DFT results

the reaction MoOCl3* → MoOCl2* + Cl* on Mo(110) precovered with 7.1 CH3 per nm², 1.12 nm² cell / RPBE//rev-vdW-DF2 (remark: the layer rearranges into a higher form than its reference, and a lower one may exist; the barrier may be too high, as the path starts above the reactants' lowest state; the saddle has no imaginary mode on a rigid slab; an earlier saddle may be higher) / activation barrier from the adsorbed reactant 1.21 eV
dissociation of Ir(hfac)(CO)$_{2}$* into Ir(CO)$_{2}$* and hfac* on Ir(100), hfac: hexafluoroacetylacetonate / rev-vdW-DF2 (remark: this method missed its lab check; the barrier may be too low, as DFT didn't follow the whole path; it probably has a faster way to split) / activation barrier from the adsorbed reactant 1.00 eV / energy of the transition state relative to the gas-phase reactant -2.51 eV
reaction Rh(EtCp)(cod)* → Rh(cyclo[CH2CH2CHCHCH2CHCHCH])(EtCp)* + H* on Rh(111) precovered with 1.3 (EtCp) per nm², 1.57 nm² cell, cod: 1,5-cyclooctadiene / r²SCAN+rVV10//rev-vdW-DF2 (remark: the same calculation in rev-vdW-DF2 missed its lab check on clean surfaces' barriers; the slab's lower magnetic state isn't used) / activation barrier from the adsorbed reactant 0.49 eV / energy of the transition state less that on the clean surface, both relative to the gas 0.21 eV